Randomly placed interstitial H atoms in Al3Sc (Pm-3m) (2.9 per 100 lattice sites, begun on the site that a DFT search chose) was studied in r²SCAN on PBEsol geometries (remark: the interstitials may not be on their most stable site), where its density of states at the Fermi level equals 0.30 states/(eV atom).